Computed values

r²SCAN with HSE06's shift predicts that a-Ge25Si27P11Te37 (remark: a learned potential made the glass; this method failed a lab check: Tauc gap, between like materials) has a theoretical E_Tauc of 0.627 eV. r²SCAN with HSE06's shift gives amorphous B41K28Si22Al9 oxide (remark: a learned potential made the glass) a theoretical E_Tauc of 6.67 eV and a n at 633 nm of 1.464. r²SCAN with HSE06's shift gives amorphous 64.1SiO2·25.4ZrO2·10.5B2O3 (remark: a learned potential made the glass) a theoretical E_Tauc of 5.98 eV and a n at 633 nm of 1.624. r²SCAN with HSE06's shift gives amorphous Si57Al43 oxynitride with 34% N (remark: a learned potential made the glass) a theoretical E_Tauc of 5.15 eV and a n at 633 nm of 1.748. r²SCAN with HSE06's shift predicts that a-(HfO2)0.79(BaO)0.21 (remark: a learned potential made the glass) has a theoretical E_Tauc of 5.59 eV and a n at 633 nm of 2.001. r²SCAN with HSE06's shift predicts that amorphous 25Al2O3·50SiO2·25CaO (remark: a learned potential made the glass) has a theoretical E_Tauc of 6.32 eV and a n at 633 nm of 1.586. r²SCAN with HSE06's shift gives amorphous 70.1HfO2·19.5Ta2O5·10.4Nb2O5 (remark: a learned potential made the glass) a theoretical E_Tauc of 4.41 eV and a n at 633 nm of 2.162. r²SCAN with HSE06's shift gives a-(Al2O3)0.754(MgO)0.246 (remark: a learned potential made the glass) a theoretical E_Tauc of 5.34 eV and a n at 633 nm of 1.672. r²SCAN with HSE06's shift gives amorphous Zr79La21 oxynitride with 11% N (remark: a learned potential made the glass) a theoretical E_Tauc of 4.15 eV and a n at 633 nm of 2.238. r²SCAN with HSE06's shift gives amorphous 47.1Al2O3·42.6HfO2·10.3ZrO2 (remark: a learned potential made the glass) a theoretical E_Tauc of 5.69 eV and a n at 633 nm of 1.860. r²SCAN with HSE06's shift gives amorphous Al57Hf43 oxide (remark: a learned potential made the glass) a theoretical E_Tauc of 5.77 eV and a n at 633 nm of 1.894. r²SCAN with HSE06's shift predicts that amorphous 50.5HfO2·26.3SiO2·17.9ZrO2·5.3Al2O3 (remark: a learned potential made the glass) has a theoretical E_Tauc of 5.59 eV and a n at 633 nm of 1.906. r²SCAN with HSE06's shift predicts that amorphous 26.6In2O3·34.2SnO2·22.8GeO2·16.5ZrO2 (remark: a learned potential made the glass) has a theoretical E_Tauc of 2.88 eV and a n at 633 nm of 2.039. r²SCAN with HSE06's shift gives amorphous 52.4Y2O3·41.3ZrO2·6.3Nb2O5 (remark: a learned potential made the glass) a theoretical E_Tauc of 4.65 eV and a n at 633 nm of 2.062. r²SCAN with HSE06's shift gives amorphous 26.5La2O3·25Al2O3·48.5HfO2 (remark: a learned potential made the glass) a theoretical E_Tauc of 5.77 eV and a n at 633 nm of 1.945. r²SCAN with HSE06's shift predicts that amorphous Ba45Te55 oxide (remark: a learned potential made the glass) has a theoretical E_Tauc of 3.88 eV and a n at 633 nm of 1.900. r²SCAN with HSE06's shift predicts that a-As30Sb24Te26Se20 (remark: a learned potential made the glass; this method failed a lab check: Tauc gap, between like materials) has a theoretical E_Tauc of 0.871 eV. r²SCAN with HSE06's shift gives amorphous 68.4HfO2·31.6Sc2O3 (remark: a learned potential made the glass) a theoretical E_Tauc of 5.40 eV and a n at 633 nm of 2.105. r²SCAN with HSE06's shift gives amorphous 49.3Ta2O5·25.4HfO2·25.4TiO2 (remark: a learned potential made the glass) a theoretical E_Tauc of 4.42 eV and a n at 633 nm of 2.143. r²SCAN with HSE06's shift gives amorphous Sb40As26Se34 (remark: a learned potential made the glass; this method failed a lab check: Tauc gap, between like materials) a theoretical E_Tauc of 0.728 eV. r²SCAN with HSE06's shift gives amorphous Al67Si27Zr6 oxide (remark: a learned potential made the glass) a theoretical E_Tauc of 5.89 eV and a n at 633 nm of 1.649. r²SCAN with HSE06's shift predicts that amorphous 61.1SnO2·22.2Al2O3·16.7In2O3 (remark: a learned potential made the glass) has a theoretical E_Tauc of 2.84 eV and a n at 633 nm of 1.958. r²SCAN with HSE06's shift predicts that amorphous 58.6HfO2·26.4WO3·9.8La2O3·5.2Al2O3 (remark: a learned potential made the glass) has a theoretical E_Tauc of 4.22 eV and a n at 633 nm of 2.026. r²SCAN with HSE06's shift predicts that amorphous 75.8SiO2·16.8Al2O3·7.5B2O3 (remark: a learned potential made the glass) has a theoretical E_Tauc of 6.82 eV and a n at 633 nm of 1.498.